Calculated properties

compound; system; method; remark; quadrupole coupling C_Q of ¹⁷O [MHz]; field-gradient asymmetry η
amorphous InGaZnO4 of low density (5.53 g/cm³); "O atom (neighbours Ga at 1.82 Å (which has 4 O), Zn at 2.04 Å (5 O), In at 2.20 Å (5 O), Zn at 2.23 Å (3 O); 2.74 Å from the defect) at interstitial H (charge -1; as H on metal; nearest metals Zn at 1.6 Å, Zn at 2.0 Å, Zn at 2.6 Å, Ga at 3.1 Å and Ga at 3.2 Å)"; DFT-r2SCAN; "such values missed their lab check; a learned potential made the glass; usually not the lowest form at this charge"; -4.27; 0.77